DFT results

| Formula | Space group | Functional | Colour CIELAB (L*) | Colour CIELAB (a*) | Colour CIELAB (b*) | Colour CIELAB (C*) |
|---|---|---|---|---|---|---|
| SrPd$_4$Bi | F$\bar{4}$3m | DFT (r2SCAN) | 80 | 6 | 7 | 10 |
| Na$_2$Pt$_3$Ga | R$\bar{3}$m | DFT (r2SCAN) | 79 | 2 | 3 | 4 |
| SrCaGe2 | Pmc21 | DFT (r2SCAN) | 73 | -7 | 4 | 8 |
| AuSn2S | R-3m | DFT (r2SCAN) | 85 | 0.00 | -4 | 4 |
| La$_2$Rh$_4$SnGe$_3$ | P$\bar{4}$m2 | DFT (r2SCAN) | 75 | 1 | 5 | 5 |
| ZrNbAu | P4/nmm | DFT (r2SCAN) | 77 | 0.00 | -2 | 2 |
| Sc$_2$ZrRu | Immm | DFT (r2SCAN) | 77 | 0.00 | 3 | 3 |
| Ca2Au3Sb | Pmm2 | DFT (r2SCAN) | 70 | 7 | -2 | 8 |